Simulation summary

r2SCAN ΔSCF on r2SCAN+rVV10 geometries run on hydroxylated m-HfO₂(1̄11) with 2.3 terminal OH, 2.3 bridging OH and 2.3 H₂O per nm², Cl atom (bonded to Hf; one of 2 alike) of intact adsorbed HfCl4, coverage 0.76 per nm² (remark: its lab check passed, but had no case like this; a bond of the surface opens) finished: Cl 2p3/2 binding energy (referenced to the vacuum level of the adsorbate-free surface, calibrated to one measured line) = 203.20 eV
r²SCAN run on zinc oxide, Re-on-Zn substitution, net spin 2 μB at charge +3 and 3 μB at charge +2 (remark: such values missed their lab check) finished: relaxation energy in charge state +3, from the equilibrium geometry of charge state +2 = 1.16 eV, Huang-Rhys parameter for charge state +3, from the relaxed geometry of charge state +2 = 47, effective phonon frequency ħΩ for charge state +3 in the +3/+2 configuration coordinate diagram = 21 meV, effective phonon frequency ħΩ for charge state +2 in the +3/+2 configuration coordinate diagram = 20 meV
RPBE on r2SCAN geometries run on excess W atom in non-crystalline Ru₄₆W₂₈N₂₆, relaxed from the largest voids, mean over sites (remark: the same calculation in r2SCAN missed its lab check; a learned potential made the glass; single hops understate the barrier to diffusion) finished: smallest single-jump activation barrier = 1.47 eV, transition-state solution energy for the easiest hop, relative to bulk tungsten = 1.97 eV
a mean-field microkinetic model on RPBE//rev-vdW-DF2 (worse than guessing on published processes) run on thermal ALD of ScSi on Sc/Si-terminated ScSi(010) (axes c < a < b) from ScCp3, then Si2H6, doses: 10 Pa for 2 s then 100 Pa for 10 s, with 5 s purges (remark: this model missed its lab check; the model has no silicide that is richer in Si; the precursor already loosens a ligand as it lands; the model has no sink for the precursor's carbon, so any that stays limits growth; no growth of ScSi, with solid SiC favoured; that may be false, as this functional puts deposition too far uphill) finished: net growth per cycle of scandium at a deposition temperature of 200 °C = 0.00 atoms/nm², net growth per cycle of scandium at a deposition temperature of 300 °C = 0.00 atoms/nm²
r2SCAN+rVV10 run on single Co adatom on the Cu(100) surface whose outermost layer is one-quarter Pb (remark: this method missed its lab check on metal adatoms; the added element's arrangement is assumed; one such structure, met by chance) finished: adsorption energy referenced to the free atom, for the incorporated or reconstructed state = -4.028 eV
r2SCAN on HSE06 geometries run on silicon, pair made of a substitutional Ga impurity and interstitial Mn, charge +1, spin 5/2, about C3v symmetry finished: combined contribution of all gallium atoms to the net spin magnetisation = 0.07 electrons, combined contribution of all manganese atoms to the net spin magnetisation = 3.94 electrons, combined contribution of all silicon atoms to the net spin magnetisation = 0.99 electrons
DD-r2SCAN run on c-boron nitride, Mn-on-B substitution, net spin 1 μB at charge +1 and 2 μB at charge 0, in a metastable form at charge 0 (remark: a lower electronic state was found; such values missed their lab check) finished: relaxation energy in charge state +1, from the equilibrium geometry of charge state 0 = 0.73 eV, Huang-Rhys parameter for charge state +1, from the relaxed geometry of charge state 0 = 11, effective phonon frequency ħΩ for charge state +1 in the +1/0 configuration coordinate diagram = 55 meV, relaxation energy in charge state 0, from the equilibrium geometry of charge state +1 = 0.69 eV, Huang-Rhys parameter for charge state 0, from the relaxed geometry of charge state +1 = 11, effective phonon frequency ħΩ for charge state 0 in the +1/0 configuration coordinate diagram = 54 meV
rev-vdW-DF2 run on hydroxylated (010) surface of β-Ga₂O₃ with terminal and bridging OH densities of 5.8 and 5.8 nm⁻² respectively, band of the Ga-O stretch of OH bonded to Ga (mixed with the antisymmetric Ga-O stretch of OH bonded to two Ga; the 3rd highest in wavenumber of 3 such; 2 modes per cell), 1.4 nm² cell finished: avg. bond length (stretching bonds) = 1.924 Å
TASK on r2SCAN geometries run on diamond (space group Fd-3m) doped with 0.781 at.% substitutional antimony on carbon sites (1.4×10²¹ atoms/cm³), periodic array of neutral dopants, at the undoped r2SCAN lattice, no spin-orbit coupling (remark: the same calculation in HSE06 missed its lab check) finished: optical effective mass of the undoped host in the rigid-band approximation at the same electron concentration = 0.386 m_0, bare plasma energy for the same number of electrons in the rigid bands of the undoped host = 2.22 eV
rev-vdW-DF2//r2SCAN+rVV10 run on otherwise H-terminated Al₀.₂₅Ga₀.₇₅N(0001), reaction Mg(C5H5)2(g) + NH2* → NH(MgC5H5)* + C5H6(g) (exchange with a surface group; the two bonds swap partners) at a surface Ga atom, H on three top atoms in four, a neighbouring Ga bears H, 1.04 nm² cell (remark: not checked against measurements; a higher saddle may lie on the way; one random arrangement of the alloy; the saddle covers only a later part of the step; the saddle covers only part of the step; the surface rearranged as it relaxed) finished: reverse barrier height with respect to the products in their adsorbed state = 0.67 eV
r²SCAN run on a Si dangling bond (backed by three O) with added CH3 near the interface of SiO2 on the polar faces of 4H-SiC, 4.6 Å into the amorphous SiO2 from interface 1, the Si face, (0001), of 4H-SiC against SiO2 (remark: one site in one model; the site was built around H, so may be tight; a lower structure may be missing; not checked against measurements) finished: free-radical CH₃ binding energy (positive for binding), total charge 0 unchanged = 3.90 eV, binding energy (positive if bound) relative to a free CH3 radical (Fermi level at the VBM of 4H-SiC) = 2.40 eV, binding energy (positive if bound) relative to a free CH3 radical (Fermi level at mid-gap of 4H-SiC) = 3.70 eV, binding energy (positive if bound) relative to a free CH3 radical (Fermi level at the CBM of 4H-SiC) = 3.90 eV
PBEsol run on titanium disilicide in No. 70, C54 structure, axes b < a < c, in uniaxial strain normal to (010), lateral lattice held finished: true stress σ at a tensile strain of 1.2% = 3.87 GPa, true stress σ at a tensile strain of 3% = 9.06 GPa, true stress σ at a tensile strain of 6% = 16.2 GPa, true stress σ at a tensile strain of 9% = 21.7 GPa, true stress σ at a tensile strain of 12% = 25.8 GPa, true stress σ at a tensile strain of 15% = 28.7 GPa